DFT-r2SCAN gives Rb2TeO4 in Ama2 a ΔE_hull of 15 meV/atom, an atomisation energy per atom of 3.66 eV/atom, a ρ of 3.88 g/cm³ and a DFT+SOC formation energy of -1.494 eV/atom.
r²SCAN+rVV10 gives Cu2ZnAlTe4 in I-42m a 11 component of the elastic stiffness tensor in Voigt notation of 72.9 GPa, a 12 component of the elastic stiffness tensor in Voigt notation of 49.6 GPa, a 13 component of the elastic stiffness tensor in Voigt notation of 50.1 GPa, a 33 component of the elastic stiffness tensor in Voigt notation of 75.7 GPa, a 44 component of the elastic stiffness tensor in Voigt notation of 27.8 GPa and a 66 component of the elastic stiffness tensor in Voigt notation of 20.2 GPa.
DFT-r2SCAN gives tetragonal Fe₂NiTi in P4/mmm an average Bader charge of Ti of 1.33 e, an average Bader charge of Fe of -0.25 e and an average Bader charge of Ni of -0.83 e.
r²SCAN+U predicts that cubic Br₆Cs₂KU in Fm3̄m has a magnetization of 0.081 T.
DFT-r2SCAN predicts that monoclinic Au₅Ge in C2 has an electronic density of states at the Fermi level N(EF) of 0.27 per eV per atom.
DFT-r2SCAN predicts that Mg5Pd4Al4 in I4/m has a wavelength of the reflectance dip of 560 nm and a reflectance at the local minimum of the reflection spectrum of 66 %.
r²SCAN+rVV10 gives monoclinic Ce₂K₃S₆Sr in C2/m a mean K Bader volume of 21.3 Å3, a mean Sr Bader volume of 18.8 Å3, a mean Ce Bader volume of 19.5 Å3 and a mean S Bader volume of 35.1 Å3.
DFT-r2SCAN predicts that tetragonal IrMn₄Zr₅ in P4/mmm has a nearest-neighbour bond length d(Zr–Ir) of 2.84 Å and a nearest-neighbour bond length d(Zr–Mn) of 2.93 Å.
DFT-r2SCAN gives monoclinic LaN₃Ni in C2/m a Vzz(La) of -11.9 ×10²¹ V/m², an asymmetry parameter of the electric field gradient at La of 0.27, an abs(CQ) for La of 59.4 MHz, a frequency of the uppermost La NQR line of 12.6 MHz, a Vzz(Ni) of -10.7 ×10²¹ V/m² and an asymmetry parameter of the electric field gradient at Ni of 0.63.
DFT-r2SCAN gives monoclinic CuO₃Se in P2₁/c a K/μ of 1.75, a longitudinal sound velocity of 4.16 km s⁻¹, a transverse elastic wave velocity vt of 2.37 km s⁻¹, a Debye sound velocity vD of 2.64 km s⁻¹, a Debye temp. of 329 K and a theoretical minimum κL of 0.87 W/m·K.
r²SCAN+U+rVV10 gives trigonal AgCl₈Co₂Cs₃ in P3̄m1 a net spin moment of 0.0 μ_B/atom.
DFT-r2SCAN gives Sr5Zn4Al in P4/mmm a Vzz(Al) of -1.08 ×10²¹ V/m², an asymmetry parameter of the electric field gradient at Al of 0.00, an abs(CQ) for Al of 3.83 MHz and a frequency of the uppermost Al NQR line of 1.15 MHz.
r²SCAN+U gives tetragonal Ba₃O₆Ti₂ in I4/mmm a current spin polarisation P of 42 %.
r²SCAN+rVV10 gives monoclinic Bi₄Rh₂Sr₃ in C2/m an unscreened Drude plasma frequency ħω_p of 2.35 eV, a minimum unscreened plasma energy over polarizations of 1.21 eV, a lowest plasmon energy of 11.16 eV, a solar absorptivity of the opaque material of 50 %, a luminous transmittance T_lum for a 10 nm thin film of 37 % and a width of the hyperbolic frequency range of 0.00 eV.
DFT-r2SCAN predicts that Pd8ZnIn2 in C2/m has an E_f of -0.4 eV/atom.
DFT-r2SCAN gives MnPtSi in P-6m2 an ε2^inter(0.5 eV) of 14, an ε2^inter(0.75 eV) of 19, an ε2^inter(1 eV) of 17, an ε2^inter(1.25 eV) of 12, an ε2^inter(1.5 eV) of 13 and an ε2^inter(2 eV) of 18.
r²SCAN+rVV10 gives triclinic C₁₄H₁₂O₅S in P1̄ a slope of Eg versus pressure of -119 meV/GPa, a calculated volumetric deformation potential of the energy gap of 1.28 eV, a calculated dE_g^dir/d ln V of 1.25 eV and an inverse volume compressibility of 10.7 GPa.
DFT-r2SCAN predicts that SnVSe2 in P-6m2 has a Vzz(Sn) of 12.8 ×10²¹ V/m², an asymmetry parameter of the electric field gradient at Sn of 0.09, a Vzz(V) of -4.17 ×10²¹ V/m², an asymmetry parameter of the electric field gradient at V of 0.52, an abs(CQ) for V of 5.24 MHz and a frequency of the uppermost V NQR line of 1.09 MHz.
r²SCAN+rVV10 predicts that triclinic C₂₂H₃₀MgO₁₀ in P1̄ has a nearest-neighbour bond length d(H–O) of 0.97 Å, a nearest-neighbour bond length d(H–C) of 1.09 Å, a nearest-neighbour bond length d(C–O) of 1.22 Å, a minimum C–C interatomic distance of 1.42 Å and a nearest-neighbour bond length d(Mg–O) of 2.02 Å.
r²SCAN+rVV10 predicts that monoclinic CaSn₂SrTe₄ in P2/m has a bulk modulus K of 42 GPa.
DFT-r2SCAN predicts that Hf3Mo2Pd in Cmmm has an unscreened Drude plasma frequency ħω_p of 5.13 eV, a minimum unscreened plasma energy over polarizations of 4.64 eV, a lowest plasmon energy of 13.19 eV, a localised surface plasmon Q factor (−ε1/ε2) for 633 nm light of 0.15, a solar absorptivity of the opaque material of 38 % and a luminous transmittance T_lum for a 10 nm thin film of 25 %.
DFT-r2SCAN predicts that tetragonal CaHfZn₂ in P4/mmm has a Vzz(Ca) of -2.42 ×10²¹ V/m², an asymmetry parameter of the electric field gradient at Ca of 0.00, an abs(CQ) for Ca of 2.39 MHz, a frequency of the uppermost Ca NQR line of 0.512 MHz, a Vzz(Hf) of 21.8 ×10²¹ V/m² and an asymmetry parameter of the electric field gradient at Hf of 0.00.
DFT-r2SCAN predicts that monoclinic Ag₂La₅ in C2/c has a nearest-neighbour bond length d(La–Ag) of 3.03 Å.
DFT-r2SCAN gives hexagonal AlLa₃S₇V in P6₃ a slope of Eg versus pressure of 21.9 meV/GPa, a calculated volumetric deformation potential of the energy gap of -1.28 eV, a calculated dE_g^dir/d ln V of -1.32 eV, a d(log moment)/d(log volume) of 0.18 and an inverse volume compressibility of 58.4 GPa.
r²SCAN+rVV10 shifted to the HSE06 gap predicts that Rb2ScInBr6 in R-3 has a threshold energy for direct absorption of 1 per micrometer of 3.18 eV, a calculated absorption onset relative to the band gap of 0.02 eV, a threshold energy for direct absorption of 10 per micrometer of 3.37 eV, an α at 589 nm (direct transitions only) of 0.00 per μm and an ideal solar cell efficiency η (thickness L = 0.5 μm, direct absorption) of 2.8 %.
DFT-r2SCAN gives monoclinic AlInTi₄ in C2/m a Ti 3d orbital occupancy per atom of 2.9, a centroid of the occupied Ti 3d PDOS (EF = 0) of -1.15 eV, an In 5s orbital occupancy per atom of 1.1, a centroid of the occupied In 5s PDOS (EF = 0) of -6.31 eV, an In 5p orbital occupancy per atom of 2.6 and a centroid of the occupied In 5p PDOS (EF = 0) of -2.75 eV.
r²SCAN+rVV10 gives LaPtSb in P63/mmc an electronic density of states at the Fermi level N(EF) of 0.24 per eV per atom.
DFT-r2SCAN predicts that orthorhombic In₂SrZn in Cmcm has an electronic density of states at the Fermi level N(EF) of 0.38 per eV per atom.
DFT-r2SCAN gives tetragonal IrRh₉V₂ in P4/mmm a partial DOS of V 3d states at EF per eV and V atom of 1.06, a partial DOS of Rh 4d states at EF per eV and Rh atom of 0.77 and a partial DOS of Ir 5d states at EF per eV and Ir atom of 1.92.
DFT-r2SCAN predicts that ScNi2Ge2 in P4/nmm has a partial DOS of Sc 3d states at EF per eV and Sc atom of 0.75, a partial DOS of Ni 3d states at EF per eV and Ni atom of 0.60, a partial DOS of Ge 4s states at EF per eV and Ge atom of 0.026 and a partial DOS of Ge 4p states at EF per eV and Ge atom of 0.31.
DFT-r2SCAN gives rhombohedral Ba₂CoGa₆Rh in R3̄m a Ga 4s orbital occupancy per atom of 1.2, a centroid of the occupied Ga 4s PDOS (EF = 0) of -6.29 eV, a Ga 4p orbital occupancy per atom of 2.3 and a centroid of the occupied Ga 4p PDOS (EF = 0) of -2.99 eV.
r²SCAN+U gives monoclinic Ni₃O₁₆P₄Sb in Pm a Ni 3d orbital occupancy per atom of 8.1, a centroid of the occupied Ni 3d PDOS (EF = 0) of -3.03 eV, a Sb 5s orbital occupancy per atom of 0.7, a centroid of the occupied Sb 5s PDOS (EF = 0) of -11.19 eV, a Sb 5p orbital occupancy per atom of 1.1 and a centroid of the occupied Sb 5p PDOS (EF = 0) of -7.77 eV.